Calculated properties

Within HSE06-D3(BJ)//r2SCAN+rVV10 with a ωB97M-V cluster correction, the etch step (*O)SiF3 + H2O(g) → *OH + SiF3(OH)(g) (H2O breaking the last Si-O back bond) on single-silanol-terminated (101) surface of α-cristobalite SiO2 with a hydroxyl density of 4.9 nm⁻² (lateral cell size: 1.63 nm²) (remark: not checked against measurements) is found to have an adsorption energy before reaction (negative if bound) of -0.54 eV, a reaction energy (from the separated reactants to the separated products) of 0.40 eV, a reaction energy (from the separated reactants to the adsorbed products, before desorption) of -0.29 eV and a desorption energy of the gaseous product of 0.69 eV.